Simulation summary

At the PBE0-D3(BJ)/SMD//B3LYP-D4 level, aqueous Ti-O scission with H₃PO₄ as the etching species (Ti(OH)₃-OTi(OH)₃ cluster for TiO₂) (3 further explicit waters, etchant at 1 mol/L, a path on which the metal first binds the new group) (remark: this method missed its lab check; in ωB97M-V/SMD it lies below a neighboring minimum, so is no barrier from that side; includes the metal's uptake of water; the metal may hold too few waters; forms with a further bridge, which can be much lower, were left out) shows a Gibbs energy of the fourth transition state relative to the separated reactants (Ti-O breaks, 25 °C) of 6.7 kJ/mol.
At the r²SCAN-D4/SMD//B3LYP-D4 level, the aqueous cleavage of the Si-N bond of Si(NH2)F2-NHSiH3 (a cluster model of silicon nitride) by acid hydrolysis with H3O⁺ (3 further explicit waters, etchant at 1 mol/L, associative path) (remark: this method missed its lab check) shows a Gibbs energy of the fourth transition state relative to the separated reactants (Si-O forms, 25 °C) of -18.7 kJ/mol, a Gibbs energy of the fourth intermediate relative to the separated reactants (adduct, 25 °C) of -51.9 kJ/mol, a Gibbs energy of the fifth transition state relative to the separated reactants (Si-N breaks and H transfer, 25 °C) of -14.0 kJ/mol and a Gibbs energy of the product complex relative to the separated reactants (25 °C) of -80.1 kJ/mol.
At the DLPNO-CCSD(T)/CBS//B3LYP-D4 plus ωB97M-V/SMD solvation level, water attack on the SiN_x model cluster Si(OH)₂F-NHSiH₃ in the aqueous phase with rupture of the Si–N bond (3 further explicit waters, in pure water, associative path) (remark: this method missed its lab check) shows a Gibbs energy of the fourth transition state relative to the separated reactants (Si-N breaks, 25 °C) of 14.1 kJ/mol and a Gibbs energy of the product complex relative to the separated reactants (25 °C) of -17.7 kJ/mol.
According to LC-ωPBE-D3(BJ)/SMD//B3LYP-D4, hydrolytic Si–N scission by the acid H₃O⁺(aq) in a Si(NH₂)F₂-NH₂ cluster representing silicon nitride (3 further explicit waters, etchant at 1 mol/L, associative path) (remark: this method missed its lab check) has a Gibbs energy of the fourth transition state relative to the separated reactants (Si-O forms, 25 °C) of -46.1 kJ/mol, a Gibbs energy of the fifth intermediate relative to the separated reactants (adduct, 25 °C) of -79.8 kJ/mol, a Gibbs energy of the fifth transition state relative to the separated reactants (Si-N breaks and H transfer, 25 °C) of -15.0 kJ/mol and a Gibbs energy of the product complex relative to the separated reactants (25 °C) of -112.8 kJ/mol.
According to PBE0-D3(BJ)/SMD//B3LYP-D4, F⁻-mediated splitting of SiF₃-OSi(OSiH₃)₃ (SiO₂ model cluster) at its Si–O bond under aqueous conditions (3 further explicit waters, etchant at 1 mol/L, associative path) (remark: this method missed its lab check) has a Gibbs energy of the fourth transition state relative to the separated reactants (Si-O breaks, 25 °C) of 1.8 kJ/mol and a Gibbs energy of the product complex relative to the separated reactants (25 °C) of -26.2 kJ/mol.
At the r²SCAN-D4/SMD//B3LYP-D4 level, the aqueous oxidation of the Si-P bond of SiH2(OH)-PH2 (a cluster model of phosphorus-doped silicon) by peracetic acid (3 further explicit waters, etchant at 1 mol/L, multistep oxidation) (remark: this method missed its lab check) shows a Gibbs energy of the fourth transition state relative to the separated reactants (Si-O forms, 25 °C) of -284.2 kJ/mol, a Gibbs energy of the fourth intermediate relative to the separated reactants (adduct after the oxidant has split, 25 °C) of -308.9 kJ/mol and a Gibbs energy of the product complex relative to the separated reactants (25 °C) of -400.0 kJ/mol.
At the PBE0-D3(BJ)/SMD//B3LYP-D4 level, aqueous-phase Si–O bond scission in the SiO₂ cluster model SiF₃-OSiH₃ by HO₂⁻ without O–O cleavage in the anion (3 further explicit waters, etchant at 1 mol/L, associative path) (remark: this method missed its lab check) shows a Gibbs energy of the fourth transition state relative to the separated reactants (3 H transfers, 25 °C) of -6.4 kJ/mol, a Gibbs energy of the fourth intermediate relative to the separated reactants (adduct, 25 °C) of -16.7 kJ/mol and a Gibbs energy of the product complex relative to the separated reactants (25 °C) of -41.7 kJ/mol.
According to ωB97M-V/C-PCM//B3LYP-D4, the breaking of the Si-N bond by HF₂⁻(aq) in SiN_x modeled as the cluster Si(NH₂)₂(OH)-N(SiH₃)₂ (3 further explicit waters, etchant at 1 mol/L, associative path) (remark: this method missed its lab check) has a Gibbs energy of the fourth transition state relative to the separated reactants (Si-N breaks, 25 °C) of 56.7 kJ/mol and a Gibbs energy of the product complex relative to the separated reactants (25 °C) of -43.0 kJ/mol.